Simulation summary

Crystal, Space group, System, Functional, Remark, Substitution energy [eV]
monoclinic ordered Sc0.8In0.2N, "C2/m, #12", "C dopant on a N site (next to 2 In and 4 Sc), 1 in 15", LDA, doubtful: it includes the strain energy of another functional's geometry, 4.67
tetragonal ordered HgS0.25Te0.75, "I-42m, #121", "I dopant on a S site, 1 in 4", r²SCAN, doubtful, -0.07
trigonal CoPdNiSi6, "P3m1, #156", "Pt dopant on a Ni site, 1 in 4", PBEsol, -, -0.15
ZrAs2, Pnma, "Bi substituting for As (7-fold site), 1 in 16", optB88-vdW, doubtful: it includes the strain energy of another functional's geometry, 1.45
HfSSe, P3m1, "Sb substituting for S (site 3 of 3), 1 in 12", PBE, doubtful: it includes the strain energy of another functional's geometry, 3.11
ilmenite-type MgSnO3, -, "Si dopant on a Sn site, 1 in 8", r2SCAN+rVV10, doubtful: it includes the strain energy of another functional's geometry, -2.33
Sc6MgCdC2, Fm-3m, "Sn substituting for Mg, 1 in 4", PBEsol, -, -3.11
tetragonal CaBe2Ge2, "P4/nmm, #129", "Zr dopant on a Ca site, 1 in 8", RPBE, doubtful: it includes the strain energy of another functional's geometry, 0.97